Task: estimate the vdW-DF3-opt2 result for CaSnS<sub>2</sub> (space group P4/mmm).
Answer: theoretical electronic band gap 0.00 eV

When GeSe2 (amorphous) is measured, the optical gap is 2.18 eV (298 K, Tauc gap).
Task: estimate the MN15 result for germanium diselenide (GeSe<sub>2</sub>) (space group I-42d).
Answer: theoretical electronic band gap 4.13 eV

Q: What does AM05 give for WPt3Zn2 (space group P4/mmm)?
A: The theoretical electronic band gap is 0.00 eV.

Task: estimate the rVV10 result for zinc thiogallate (ZnGa<sub>2</sub>S<sub>4</sub>) (space group C2/m) (on the lattice of NiGa2S4).
Answer: theoretical electronic band gap 0.83 eV

Q: What does PBEsol give for NaScBi2O6 (space group R3) (+3% biaxial strain in the (0001) plane)?
A: The theoretical electronic band gap is 0.56 eV.

Q: What does PBEsol give for Ti<sub>2</sub>N<sub>2</sub>O (space group I4/mmm)?
A: The theoretical electronic band gap is 0.55 eV.

Q: What does HSE06 give for GeSi5N8 (space group F-43m) (at 6 GPa)?
A: The theoretical electronic band gap is 4.95 eV.

Q: What does BEEF-vdW give for Zn<sub>4</sub>Cu (space group I4/mmm)?
A: The theoretical electronic band gap is 0.00 eV.